Computed values

Zr3PdAu2Al3 (P-62m) was studied in r²SCAN, where its interband ε2 (0.5 eV) equals 25, its interband ε2 (0.75 eV) equals 36, its interband ε2 (1 eV) equals 37, its interband ε2 (1.25 eV) equals 39, its interband ε2 (1.5 eV) equals 26 and its interband ε2 (2 eV) equals 21.
Cu5Au2 (C2/m) was studied in r²SCAN, where its interband ε2 (3 eV) equals 7.2 and its interband ε2 (5 eV) equals 5.3.
LaPtGa4 (Cmcm) was studied in r²SCAN, where its interband ε2 (0.5 eV) equals 69, its interband ε2 (0.75 eV) equals 56, its interband ε2 (1 eV) equals 44, its interband ε2 (1.25 eV) equals 38, its interband ε2 (1.5 eV) equals 32 and its interband ε2 (2 eV) equals 26.
Within r²SCAN, Pd2CuZn (P4/mmm) is found to have an interband ε2 (3 eV) of 10 and an interband ε2 (5 eV) of 5.6.